First-principles data

When Pb4CrSb3O13 (R3m) is calculated with r2SCAN+U, the electron effective mass is 0.31 mₑ.
We ran DFT (r2SCAN) on copper zinc indium selenide (CuZn₂InSe₄) (I4̄2m) and found that its electron effective mass is 0.10 mₑ.
We ran DFT (r2SCAN) on BaSi₂O₂N₂ (Cmc2₁) and found that its electron effective mass is 0.67 mₑ.
We ran r2SCAN+rVV10 on sodium lithium thallium bromide (NaLiTlBr₃) (P2₁/m) and found that its electron effective mass is 0.63 mₑ.
We ran r2SCAN+rVV10 on cesium lithium thorium sulfide (Cs₃LiTh₂S₆) (C2/m) and found that its electron effective mass is 0.72 mₑ.
We ran r2SCAN+U on CdV₂(P₂O₇)₂ (P1̄) and found that its electron effective mass is 28.00 mₑ.
When Sr2CaSnTe4 (P2/m) is calculated with r2SCAN+rVV10, the electron effective mass is 0.40 mₑ.
When Ag2Zn(CO3)2 (R-3) is calculated with DFT (r2SCAN), the electron effective mass is 0.63 mₑ.
When Bi3O2(AsO4)2 (P-1) is calculated with DFT (r2SCAN), the electron effective mass is 25.00 mₑ.
We ran r2SCAN+U on magnesium nickel aluminum oxide (Mg₁₄NiAlO₁₆) (P4/mmm) and found that its electron effective mass is 0.37 mₑ.
We ran r2SCAN+rVV10 on TlFeSe2 (C2/m) and found that its electron effective mass is 2.60 mₑ.
When iron thorium chloride (FeThCl₆) (C2/c) is calculated with r2SCAN+U+rVV10, the electron effective mass is 31.00 mₑ.
When C8H8Cd2N16 (P21/c) is calculated with r2SCAN+rVV10, the electron effective mass is 35.00 mₑ.
When P2H (C2/m) is calculated with r2SCAN+rVV10, the electron effective mass is 0.45 mₑ.
When BaCaCuO3 (C2/m) is calculated with DFT (r2SCAN), the electron effective mass is 1.90 mₑ.
When cobalt protactinium oxide (CoPaO₄) (P4/nbm) is calculated with r2SCAN+U, the electron effective mass is 7.90 mₑ.
We ran r2SCAN+U+rVV10 on CrOF (Cmcm) and found that its electron effective mass is 1.60 mₑ.
When C₁₈H₁₀S₂ (P2₁/c) is calculated with r2SCAN+rVV10, the electron effective mass is 6.00 mₑ.
When RbCuMoBr6 (C2) is calculated with r2SCAN+U+rVV10, the electron effective mass is 13.00 mₑ.
When KAmAsS4 (P21/m) is calculated with r2SCAN+rVV10, the electron effective mass is 1.50 mₑ.
We ran r2SCAN+rVV10 on sodium scandium tin chloride (NaScSnCl₆) (P3̄1c) and found that its electron effective mass is 1.50 mₑ.
We ran DFT (r2SCAN) on yttrium tantalum nitride (YTa₃N₆) (P2₁/m) and found that its electron effective mass is 0.65 mₑ.
We ran DFT (r2SCAN) on potassium silver fluoride (K₂AgF₅) (C2/c) and found that its electron effective mass is 0.83 mₑ.
We ran DFT (r2SCAN) on Ba2SeO5 (I4mm) and found that its electron effective mass is 0.68 mₑ.